Calculated properties

Hf2ZrSnSe8 [C2/m] by PET-OMat-S (machine-learned potential) (remark: doubtful: it includes the strain energy of another functional's geometry) => formation energy -1.05 eV per atom
tetragonal Ti2Ir4Ni2B [I4/mmm] by MACE-MPA-0 (machine-learned potential) => formation energy -0.63 eV per atom
rhombohedral ordered Mg0.5Cd0.5Cl [R-3m] by optB86b-vdW => formation energy -1.41 eV per atom
trigonal Ru4IrNi [P3m1] by PET-OMat-S (machine-learned potential) => formation energy 0.04 eV per atom
RbBrF2 [R-3m] by SOGGA => formation energy -1.82 eV per atom
tetragonal CrMg3 [I4/mmm] by PET-OMat-S (machine-learned potential) => formation energy 0.28 eV per atom
rhombohedral zirconium(II) iodide [R3m] by DFT (LDA) (remark: doubtful: it includes the strain energy of another functional's geometry) => formation energy -1.55 eV per atom [lab value: ZrI2 (phase not stated): formation enthalpy = -259 kJ/mol (298 K)]
YAgSi [P-62m] by DFT-PBEsol => formation energy -0.68 eV per atom